DFT results

r2SCAN+rVV10 gives lanthanum-doped ZrO2, antipolar orthorhombic phase (Pbca), 6.25% of cation sites doped, 1.56% of oxygen sites vacant as compensation (in-plane cell vectors of the polar phase's (111) plane scaled by -3% biaxial strain, own orientation of lowest energy, one special quasi-random Zr30La2O63 cell) a La effective coordination number of 6.4, a d_mean(La), bond length of 2.359 angstrom, a Zr effective coordination number of 6.7, a d_mean(Zr), bond length of 2.126 angstrom, an O effective coordination number of 3.3 and a d_mean(O), bond length of 2.130 angstrom.

r2SCAN+rVV10 gives La-doped monoclinic Hf0.25Zr0.75O2 (P21/c) with La on 6.25% of cation sites and charge-compensating vacancies on 1.56% of O sites (σ = 0, single SQS configuration, Zr23Hf7La2O63) a La effective coordination number of 6.2, a d_mean(La), bond length of 2.364 angstrom, a Zr effective coordination number of 6.6, a d_mean(Zr), bond length of 2.142 angstrom, a Hf effective coordination number of 6.7 and a d_mean(Hf), bond length of 2.130 angstrom.

r2SCAN+rVV10 predicts that polar orthorhombic (Pca21) HfO2 with La on 6.25% of the cation sites and compensating vacancies on 1.56% of the O sites (clamped to the polar phase's (111) plane at 0% biaxial strain, in its own lowest orientation, one quasi-random Hf30La2O63 cell) has a La effective coordination number of 6.5, a d_mean(La), bond length of 2.389 angstrom, a Hf effective coordination number of 6.6, a d_mean(Hf), bond length of 2.130 angstrom, an O effective coordination number of 3.3 and a d_mean(O), bond length of 2.135 angstrom.